Computed values

TiSi2(001) (Strukturbericht C54, clean surface), surface Ti atom (bonded to 8 Si, and to 2 C of the adsorbate; level with the adsorbate-free surface's top heavy atom) beside intact adsorbed thiophene, coverage 0.64 × 10¹⁴ cm⁻² | r2SCAN ΔSCF on r2SCAN+rVV10 geometries (remark: its lab check passed, but had no case like this; the thin slab distorts; the surface is metastable, as it has a lower form) | XPS chemical shift of Ti 2p3/2 from the substrate component: 0.44 eV | Ti 2p3/2 initial-state shift vs. the substrate line: 0.78 eV | final-state (screening) contribution to the Ti 2p3/2 binding energy shift from the substrate line: -0.34 eV
pristine TiN(100), surface Ti atom (bonded to 5 N, and to N of the adsorbate; 0.1 Å below the adsorbate-free surface's top heavy atom) beside intact adsorbed NH3, coverage 0.86 × 10¹⁴ cm⁻² | PBEsol ΔSCF on r2SCAN+rVV10 geometries (remark: its lab check passed, but had no case like this) | XPS chemical shift of Ti 2p3/2 from the substrate component: 0.11 eV
bare anatase TiO2(001), surface Ti atom (bonded to 5 O; 0.6 Å below the surface's top heavy atom; one of 9 alike) | HSE06 ΔSCF on r2SCAN+rVV10 geometries (remark: the real surface's full reconstruction is left out; the substrate's Ti line converged slowly; less sure, as electrons probably drifted into a level that the hole pulls down; less sure for a transition metal in a compound) | XPS chemical shift of Ti 2p3/2 from the substrate component: -0.47 eV